r2SCAN+SOC predicts that a Ta atom occupying a Ca lattice site (site 2 of 3) in Ca2MgAg3 in P-3m1 (site fraction 1/12) has a DOS near EF (about ±0.4 eV) of 0.520 states/eV per atom.

r²SCAN gives B4P3Sb in I-42m a calculated Eg of 1.17 eV.

HSE gives a neutral vacancy on the N sublattice (next to 3 Ga, 1 In and 2 Sc) in ScInGaN3 in C2/m (24-atom supercell, elemental reference states) (remark: doubtful: it includes the strain energy of another functional's geometry) a formation enthalpy of 2.73 eV.

PET-OMAD-S (machine-learned potential) predicts that Sc6IrAg5 in Cmmm has a ΔEf of -0.44 eV per atom.

PET-MAD-S 1.6 (machine-learned potential) gives Cu2HgSiSeSTe2 in Cm an atomic volume of 24.5 Å³ per atom.

PET-OMAD-S (machine-learned potential) predicts that a neutral vacancy on the Al sublattice in Y3NiCu2Al3 in P31m (27-atom supercell, elemental reference states) has a formation enthalpy of 2.14 eV.

HSE predicts that a slab model of the (010) surface of YbF3 (≈10-Å-thick layer) (remark: 4f levels left out) has a calculated Eg^dir of 9.132 eV.

GGA-PBEsol gives Hf2TaGe6 in C222 a bulk modulus K of 141 GPa.

HISS predicts that RhPdO2 delafossite(10-10) surface (slab thickness = 4.4 Å) has a DOS near EF (about ±0.2 eV) of 0.197 states/eV per atom.

r²SCAN gives K2NaCrH6 in Fm-3m a magnetic moment per atom of 0.30 Bohr magnetons per atom.

HISS predicts that NaCd2InS4(100) surface in I-42m (slab thickness = 9.0 Å) (remark: doubtful: it includes the strain energy of another functional's geometry) has an E_surf of 0.61 J m-2.

HSE predicts that a neutral At vacancy in a sheet of LaOAt (24-atom cell, from the pure elements) (remark: doubtful: it includes the strain energy of another functional's geometry) has a formation enthalpy of 3.69 eV.